Simulation summary

monoclinic Sr2CeZrO6 (P21/c, no. 14) | r2SCAN | hole mass (at 5° from the normal to the ab plane): 4.0 m_e | hole mass (along b): 5.6 m_e | hole mass (at 5° from a): 5.6 m_e
TlAgV2O6 (C2/c) | r2SCAN | distance to the next valence band: 0.00 eV
hexagonal Ba4Mg3H14 (P-62m, no. 189) | r2SCAN | calculated band gap: 3.12 eV
hexagonal YMg6Ag4 (P-6m2, no. 187) | r2SCAN | permittivity at 633 nm (ε1): -9.3 | permittivity at 633 nm (ε2): 13